adsorbate-free (111) surface of CoSi₂ with Si/Co/Si as its top three atomic layers, F atom (bonded to Ta, and to Si of the surface; one of 2 alike) of intact adsorbed TaF5, at a coverage of 0.91/nm² by r2SCAN ΔSCF on r2SCAN+rVV10 geometries (remark: not checked against measurements; partly dissociated, with a bond stretched by over 18%) → ΔEB(F 1s) + Φ(adsorbate-free surface), relative to the average over 5 F bonded to Ta in gaseous TaF₅ -2.35 eV, initial-state part of the F 1s shift (relative to F bonded to Ta in gaseous TaF5, a mean over 5 such atoms, after adding the adsorbate-free surface's work function) 0.36 eV, final-state (screening) part of the F 1s shift (relative to F bonded to Ta in gaseous TaF5, a mean over 5 such atoms, after adding the adsorbate-free surface's work function) -2.71 eV
fluorinated monoclinic HfO2(001), with 7.6 bridging F per nm², F atom (bonded to Hf of the surface) of reacted MoF6 (split into F5Mo (on Hf and O) and F (on Hf)), coverage 0.95 per nm² by r2SCAN ΔSCF on r2SCAN+rVV10 geometries (remark: not checked against measurements; one of several forms of this termination; the surface is metastable, as it has a lower form; other products may be lower) → F 1s BE shift (reference: F attached to Mo in MoF₆ vapor) -3.22 eV, initial-state contribution to the F 1s core-level shift relative to F bonded to Mo in gas-phase MoF₆ -2.35 eV, final-state relaxation contribution to the F 1s chemical shift from fluorine bonded to molybdenum in the free MoF₆ molecule -0.87 eV
Cl–Si(100)(2×1) with one Si–Cl bond per dimer atom, F atom (bonded to Si of the surface; 2.0 Å below the adsorbate-free surface's top heavy atom) of reacted SF4 (split into F2S (with no bond to the surface) and 2 × F (on Si)), at a coverage of 0.85/nm² by PBEsol ΔSCF on r2SCAN+rVV10 geometries (remark: not checked against measurements; other products may be lower) → F 1s CLS relative to gas-phase SF₄ (F bonded to S, averaged over 4 atoms) -2.88 eV
clean (101)-oriented anatase-type TiO₂ surface, F atom (bonded to Ti of the surface; F-surface Ti 1.81 Å) of reacted NF3 (split into NO (with O from the slab, with no bond to the surface) and 3 × F (on Ti)), at a coverage of 0.86/nm² by HSE06 ΔSCF on r2SCAN+rVV10 geometries (remark: not checked against measurements; other products may be lower) → F 1s BE shift (reference: F attached to N in NF₃ vapor) -5.32 eV
distorted cubic TaN(100) without adsorbates, F atom (in CF2; bonded to C; one of 2 alike) of reacted CF3 (split into CF2 (on Ta) and F (on Ta)), at a coverage of 0.65/nm² by PBEsol ΔSCF on r2SCAN+rVV10 geometries (remark: not checked against measurements; the thin slab distorts; the surface is metastable, as it has a lower form; the slab is probably too thin, so it may be 0.4 eV off; other products may be lower) → F 1s binding energy shift relative to F bonded to H in gas-phase HF (work function of the adsorbate-free surface added) -5.40 eV
pristine TiN(100), F atom (bonded to Ti of the surface; one of 2 alike) of the adsorbed product of the step WF5* → WF4* + F* (earlier: WF6 dissociates at its bond to F), at a coverage of 0.86/nm² by PBEsol ΔSCF on r2SCAN+rVV10 geometries (remark: not checked against measurements; the product may have lower forms) → F 1s binding energy shift relative to F bonded to W in gas-phase WF₆ (work function of the adsorbate-free surface added) -6.51 eV
adsorbate-free β-Si₃N₄(0001), F atom (bonded to C; F-C 1.39 Å; one of 3 alike) of intact adsorbed hexafluorobutadiene, at a coverage of 0.67/nm² by HSE06 ΔSCF on r2SCAN+rVV10 geometries (remark: not checked against measurements; the surface is metastable, as it has a lower form; at best metastable, as a reacted form is lower) → F 1s CLS relative to gas-phase C₄F₆ (F bonded to C, averaged over 3 atoms) -2.39 eV
pristine InP(110), F atom (bonded to P of the surface; one of 2 alike) of reacted NF3 (split into N (on In and P), 2 × F (on P) and F (on In)), at a coverage of 0.68/nm² by r2SCAN ΔSCF on r2SCAN+rVV10 geometries (remark: not checked against measurements; other products may be lower) → F 1s BE shift (reference: F attached to N in NF₃ vapor) -3.79 eV, initial-state contribution to the F 1s core-level shift relative to F bonded to N in gas-phase NF₃ -1.54 eV, final-state relaxation contribution to the F 1s chemical shift from fluorine bonded to nitrogen in the free NF₃ molecule -2.25 eV
AlN(0001) with 0.75 ML OH and 0.25 ML H₂O together capping every top Al atom, F atom (no bond to the surface; accepting 3 H bonds from O) of reacted HF (split into F (with no bond to the surface) and H (on O)), at a coverage of 1.00/nm² by HSE06 ΔSCF on r2SCAN+rVV10 geometries (remark: not checked against measurements; the slab has an unscreened polarization field; the surface is metastable, as it has a lower form; other products may be lower) → F 1s BE shift (reference: F attached to H in HF vapor) -5.19 eV
zircon-type HfSiO₄, nearest-neighbor F_O–V_Hf pair, charge -3, atom: F with 1 Si at 1.62 Å and 1 Hf at 2.40 Å, part of the defect by r2SCAN ΔSCF (remark: such values missed their lab check, which had only other elements) → F 1s core-level shift with respect to F_O in the +1 charge state -2.21 eV, F 1s BE shift due to initial-state effects, relative to the F-on-O defect at q = +1 -2.31 eV, final-state relaxation contribution to the F 1s BE shift (reference: F on the O sublattice at charge +1) 0.10 eV
GaN, nearest-neighbor In_Ga–Fᵢ pair, charge -1, atom: F with 5 Ga at 2.00 to 2.59 Å, 6 N at 2.32 to 2.46 Å and 1 In at 2.48 Å, part of the defect by PBEsol ΔSCF on r2SCAN geometries (remark: such values missed their lab check, which had only other elements) → F 1s core-level shift with respect to F_N in the +2 charge state -3.27 eV